First-principles data

Task: estimate the r2SCAN meta-GGA result for YGdH2O2 [P4/nmm, tetragonal].
Answer: density 6.05 g/cm³, energy above competing phases 12 meV/atom and cohesive energy 5.53 eV/atom

Q: What does r2SCAN meta-GGA give for a (010)-oriented surface of Ga2Zn4As3I5 [Pmm2, orthorhombic]?
A: The surface energy is 0.15 J/m2.

Task: estimate the r2SCAN+rVV10 result for SiBCP [R3m, rhombohedral].
Answer: computed band gap 0.93 eV

Task: estimate the r2SCAN meta-GGA result for Ti4ScC5 [I4/m, tetragonal].
Answer: bulk modulus 238 GPa

Q: What does HSE06 hybrid DFT give for Be2Ge5N8 [Pnma, orthorhombic]?
A: The computed band gap is 3.95 eV.

Q: What does r2SCAN meta-GGA give for a (10-12)-oriented surface of BeTaB [P6_3/mmc, hexagonal]?
A: The work function is 4.70 eV.

Q: What does r2SCAN meta-GGA give for InCd3AsSe2S [Pmm2, orthorhombic]?
A: The shear modulus is 18 GPa and the Young's modulus is 50 GPa.

Q: What does r2SCAN meta-GGA give for AlTc3Mo2W [P4/mmm, tetragonal]?
A: The formation energy is -0.20 eV/atom.

Task: estimate the phonons alone in r2SCAN, at 300 K result for NaSc4B4O2N [P-3m1] (spin-orbit: if heavy).
Answer: phonon-limited resistivity at 300 K in r2SCAN, with any correction for spin-orbit coupling 65.56 μΩ cm and mean free path of electrons at 300 K in r2SCAN, with any correction for spin-orbit coupling 5.0 nm

Q: What does DFT (PBEsol) give for MnSiP5 [Cm]?
A: The net magnetic moment is 0.00 μB/atom.

Q: What does r2SCAN with the coupling to phonons give for BeV2Si3 [C222_1, orthorhombic] (spin-orbit: if heavy)?
A: The Sommerfeld coefficient γ in r2SCAN, with any correction for spin-orbit coupling is 7.62 mJ/(mol K²).

Q: What does r2SCAN meta-GGA give for Ta2Ti2GaScO12 [Cmm2, orthorhombic]?
A: The formation energy is -3.13 eV/atom.

Task: estimate the HSE06 hybrid DFT result for Al2LiPN4 [Pmn2_1, orthorhombic].
Answer: volume 9.8 Å³/atom

Q: What does r2SCAN+rVV10 give for Mo2CuLiN4 [R3m, rhombohedral]?
A: The ratio of the second-greatest to the greatest of the three principal plasma energies is 1, the share of sunlight that a flat surface absorbs is 63 %, the transmittance of daylight through a film 10 nm thick is 50 %, the plasmonic quality −ε1/ε2 at 633 nm is 0.00, the reflectance at 633 nm is 28 % and the contrast of the reflectance between polarisations at 633 nm is 8 points.

Q: What does Boltzmann equation in PET-MAD, on a structure that the potential relaxed and DFT didn't give for VCoGe [F-43m] (temperature: 300)?
A: The share of the lattice thermal conductivity that is tunnelling between modes at 300 K by the Boltzmann equation in a learned potential is 0.34 %, the share of the heat-carrying phonons' scattering that is by four-phonon collisions at 300 K by the Boltzmann equation in a learned potential is 3.3 %, the free path beyond which half of the heat is carried at 300 K by the Boltzmann equation in a learned potential is 55.1 nm, the lattice thermal conductivity along a at 300 K by the Boltzmann equation in a learned potential is 29.02 W/(m K), the lattice thermal conductivity along b at 300 K by the Boltzmann equation in a learned potential is 29.02 W/(m K) and the lattice thermal conductivity along c at 300 K by the Boltzmann equation in a learned potential is 29.02 W/(m K).

Q: What does r2SCAN, for the best-conducting or the mean polarisation give for AlZn2CuPd2 [P2_12_12_1, orthorhombic]?
A: The energy of the lowest plasmon for the best-conducting or the mean polarisation is 14.54 eV.